Crystal	Symmetry	Theory	Result
LiBaBr3	P6_3/m, #176	HSEsol	E_form -2.12 eV/atom
NaCoGeO4	P2/m	DFT-r2SCAN	bulk elastic modulus 105 GPa
ScNi2Al5	I4/mmm, #139	DFT-r2SCAN	D_calc 4.25 g/cm³; energy relative to competing phases 33 meV/atom; cohesive energy Ec 4.48 eV/atom; N(EF) 0.37 per eV per atom
Ba2ZnOsO6	Fm-3m, #225	DFT-r2SCAN	largest atom-resolved magnetic moment 0.89 μB; μ_0M_s 0.18 T; magnitude of the spin polarisation P at the Fermi energy 100 %; energy by which FM order is favored over the best competing order 22 meV per magnetic atom